Calculated properties

Compound  Space group  System  Method  Result
LiYbSb  Pnma  -  r²SCAN  atomic volume 23.7 A^3/atom
Ta₃ReTc₂  P3̄m1  -  r²SCAN  formation energy -0.56 eV/atom
YTiO₃Cl  C2/m  -  GGA-PBEsol  atomic volume 14.6 A^3/atom
PtGeS  P2₁3  temperature: 300  GGA-PBEsol  lattice thermal conductivity along the most conductive direction at 300 K from the Boltzmann transport equation with PBEsol 27.21 W/(m K); lowest directional κ_L at 300 K from the PBEsol phonon Boltzmann transport equation 27.21 W/(m K); max/min anisotropy ratio of κ_lat at 300 K from Boltzmann transport calculations using the PBEsol functional 1.00; κ_l,avg (300 K, isotopically pure, BTE, PBEsol) 28.22 W/(m K); average phonon linewidth-to-frequency ratio at 300 K from the Boltzmann transport equation with PBEsol 0.3 %; PBEsol BTE phonon MFP at 50% thermal conductivity accumulation at 300 K 169.8 nm
Rb₂MgGeCl₆  Pmc2₁  -  r2SCAN+rVV10  formation energy -1.91 eV/atom
Sr₂O(CN₂)  R3̄m  -  r2SCAN, of the electrons alone, at long wavelengths  refr. index 1.802; birefringence 0.259
LiSrSb  Pnma  -  r2SCAN+rVV10  effective hole mass m_h* along the direction of largest mass 0.79 m_0; vertical energy spacing from the valence band edge to the next band below 0.14 eV; minimum energy separation to the next conduction band for states near the CBM 0.45 eV; minimum energy spacing between the highest and second-highest valence bands near the band edge 0.07 eV; average effective mass of the heavier carrier 0.43 m_0; e–h directional contrast 18.2
Li2AgBiSe3  P-1  -  r2SCAN+rVV10  net magnetization 0.00 μB/atom